Calculated properties

According to r2SCAN on r2SCAN+rVV10 geometries, a C atom (in C3H8HfN; bonded to 2 H, N and C) of the adsorbed product of the step O-H* + (O)2Hf(NEtMe)2* → (O)3Hf(NEtMe)* + HNEtMe (earlier: Hf(NEtMe)4 binds at O-H and loses NEtMe as HNEtMe, then the grafted group loses NEtMe as HNEtMe to another O-H) on HfO2(001) (monoclinic, hydroxylated, bridging OH at 7.6 nm⁻²) (areal coverage of 0.95 per square nanometer) (remark: the product may have lower forms) has an initial-state Bader charge of C (no core hole) of 0.44 e, a Bader atomic charge q(C) in the core-hole final state, hole charge counted of -0.69 e and a ΔN_Bader of the adsorbate (core-hole state minus ground state, overestimates charge transfer) of 0.16.
At the rev-vdW-DF2 level, OH on Ir(111) with 2.5 Me-amd nm⁻² preadsorbed (1.61 nm² cell, Me-amd: N,N'-dimethylacetamidinate) (remark: this method missed its lab check on clean surfaces) shows an E_f (vs. H2O(g), H2(g)) of 0.17 eV.
According to HISS, Ti on La's site in hexagonal La2O3 (P-3m1) (net spin 1 μB at charge 0 and 0 μB at charge -1, in a metastable form at charge -1) (remark: a lower electronic state was found; the host also self-traps holes; such values missed their lab check) has a vertical photoluminescence energy for hole capture at charge -1 of 4.53 eV.
At the LAK on r2SCAN geometries level, a Zn atom (bonded to 4 O; 2.80 Å from the defect) at interstitial H (charge +1; as a hydroxyl; nearest metals Zn at 2.4 Å, In at 2.6 Å, In at 2.7 Å, In at 2.8 Å and Zn at 2.8 Å) in amorphous In-Zn-O with In:Zn = 5:1 (remark: such values missed their lab check; a learned potential made the glass) shows a ⁶⁷Zn NQCC (C_Q) of -22.0 MHz.
According to r2SCAN, a Ga vacancy near the GaAs(110)/HfO2 interface (distance 7.1 Å into GaAs from interface 2, (110) lower face of GaAs meeting HfO2, site coordinated by 4 As) (remark: one site in one model; a metastable level in HSE06; the same calculation in HSE06 missed its lab check) has a (-1/-2) charge transition level above the VBM of GaAs of 0.16 eV.
At the r2SCAN level, a Zn atom (bonded to 4 O; 3.93 Å from the defect) at an O vacancy holding one H (charge -1; as H on metal; the missing O was bonded to 3 In and 1 Ga; nearest metals In at 2.0 Å, Ga at 2.1 Å, In at 2.2 Å, In at 2.2 Å and Zn at 3.3 Å) in amorphous In-Ga-Zn oxide (In:Ga:Zn = 3:1:2) (remark: such values missed their lab check; a learned potential made the glass; it may ionize in a larger cell; metals trap two of the electrons, and in HSE06 such forms are almost never as stable as charge +1; the sign means little, as η is near 1) shows a ⁶⁷Zn NQCC (C_Q) of -11.0 MHz and an EFG asymmetry parameter η of 0.96.
At the r2SCAN + T-matrix and Boltzmann transport level, substitutional Si on the O site (Si_O) in monoclinic gallium(III) oxide (3-coordinated O site next to two Ga_tet, uncharged, Si off-site in the optimized geometry, [defect] = 1x10^20 cm^-3, orientational average) (remark: this method missed its lab check; probably a little high, from the phonon mesh) shows a decrease in the lattice contribution to the thermal conductivity at 300 K of 22 % and a thermal resistivity increment ΔW (300 K) of 15 m K/kW.
According to r2SCAN+rVV10//rev-vdW-DF2, the reaction Rh(cod)(Cp)* → Rh(cyclo[CH2CH2CHCHCH2CHCHCH])(Cp)* + H* on Rh(111) precovered with 7.6 CO per nm² (1.57 nm² cell, cod: 1,5-cyclooctadiene) (remark: the same calculation in rev-vdW-DF2 missed its lab check on clean surfaces' barriers; the barrier may be too high, as the path starts above the reactants' lowest state; the slab's lower magnetic state isn't used) has a reaction barrier measured from the adsorbed reactant of 1.28 eV and a transition-state destabilisation relative to the clean surface, both energies referenced to the gas (positive = less stable) of -0.62 eV.